Simulation summary

Compound	Space group	System	Functional	Remark	Result
As2Se2S	C2/m	Ge on As's site, site 4i at 0.11 0 0.42	r²SCAN+rVV10 with HSE06 band edges	-	trap level Et − Ev (0/-) 0.00 eV; trap depth Ec − Et (0/-) 1.11 eV
orthorhombic Ba₂ZnSb₂	Ibam, #72	vacancy on the Zn sublattice	HSE06	-	trap level Et − Ev (0/-) 0.02 eV; trap depth Ec − Et (0/-) 0.78 eV; trap level Et − Ev (-/2-) 0.07 eV; trap depth Ec − Et (-/2-) 0.72 eV
monoclinic PdSeO₃	C2/m, #12	F-for-O substitution, crystallographic position 8j, x/a = 0.22, y/b = 0.31, z/c = 0.71	r²SCAN+rVV10 with HSE06 band edges	-	trap level Et − Ev (+/0) 1.22 eV; trap depth Ec − Et (+/0) 0.98 eV; trap level Et − Ev (0/-) 1.81 eV; trap depth Ec − Et (0/-) 0.38 eV
monoclinic Sb₂AsS₂	C2/m, #12	P-for-S substitution, 4i position, fractional coordinates 0.2, 0, 0.74	r²SCAN+rVV10 with HSE06 band edges	-	trap level Et − Ev (0/-) 0.00 eV; trap depth Ec − Et (0/-) 0.64 eV
orthorhombic La₂Zn₂O₅	Pnma, #62	N-for-O substitution, crystallographic site 4c, frac. coords. [0.4, 0.25, 0.88]	HSE06	further charges may be stable	trap level Et − Ev (0/-) 0.36 eV; trap depth Ec − Et (0/-) 3.04 eV
AlV3O9	C2/c	Si on Al's site	HSE06	further charges may be stable	trap level Et − Ev (+/0) 3.16 eV; trap depth Ec − Et (+/0) 0.74 eV
theta-Al₂O₃	-	Hf–Ga complex (Hf_Al–Ga_Al)	PBE0	-	trap level Et − Ev (+/-) 5.76 eV
monoclinic ZrO2	P21/c	C on O's site next to Sc on Zr's site	PBE0	-	trap level Et − Ev (+/3-) 3.70 eV
monoclinic ZnTi(BO₃)₂	P2₁/c, #14	Co-for-Zn substitution	r²SCAN with HSE06 band edges	further charges may be stable; Its formation energy is below zero at every Fermi level, so either the crystal takes up this defect in bulk, or a competing phase that would limit it isn't listed	trap level Et − Ev (2+/+) 0.94 eV; trap depth Ec − Et (2+/+) 3.44 eV; trap level Et − Ev (+/0) 1.72 eV; trap depth Ec − Et (+/0) 2.67 eV
monoclinic Dy₂O₃	C2/m, #12	vacancy on the O sublattice, 4i position, fractional coordinates 0.03, 0, 0.66	HSE06	4f levels left out	trap level Et − Ev (2+/+) 3.75 eV; trap depth Ec − Et (2+/+) 1.81 eV; trap level Et − Ev (+/0) 4.29 eV; trap depth Ec − Et (+/0) 1.27 eV; trap level Et − Ev (0/-) 5.16 eV; trap depth Ec − Et (0/-) 0.40 eV
monoclinic Ag₂CdSnS₄	Pc, #7	vacancy on the S sublattice, site at 0.37 0.15 1.0, multiplicity 2, Wyckoff letter a	DD-RSH-CAM	further charges may be stable	trap level Et − Ev (2+/0) 0.51 eV; trap depth Ec − Et (2+/0) 1.56 eV
Cd3SiO5	P4/nmm	Cl on O's site, site 2c at 0.25 0.25 0.89	HSE06	further charges may be stable	trap level Et − Ev (+/0) 2.50 eV; trap depth Ec − Et (+/0) 0.02 eV
Ba4Ta2O9	P63/m	O vacancy	HSE06	further charges may be stable; From another starting structure this defect rearranged the whole cell, so a lower form exists, its energies are upper limits, and its levels may be wrong	trap level Et − Ev (2+/+) 3.22 eV; trap depth Ec − Et (2+/+) 2.37 eV; trap level Et − Ev (+/0) 3.77 eV; trap depth Ec − Et (+/0) 1.82 eV; trap level Et − Ev (0/-) 5.33 eV; trap depth Ec − Et (0/-) 0.26 eV
orthorhombic KCu₂NbSe₄	Ama2, #40	Ho-for-Cu substitution, Wyckoff 4b, (x, y, z) = (0.25, 0.39, 0.25)	HSE06	4f levels left out	trap level Et − Ev (2+/+) 0.97 eV; trap depth Ec − Et (2+/+) 1.24 eV; trap level Et − Ev (+/0) 1.52 eV; trap depth Ec − Et (+/0) 0.69 eV; trap level Et − Ev (0/-) 2.04 eV; trap depth Ec − Et (0/-) 0.17 eV
trigonal InSiTe₃	P3̄1m, #162	Br-for-Te substitution	r²SCAN+rVV10 with HSE06 band edges	further charges may be stable	trap level Et − Ev (+/0) 0.94 eV; trap depth Ec − Et (+/0) 0.02 eV
Hf2N2Se	P63/mmc	Se on N's site	r²SCAN with HSE06 band edges	-	trap level Et − Ev (+/0) 1.46 eV; trap depth Ec − Et (+/0) 0.01 eV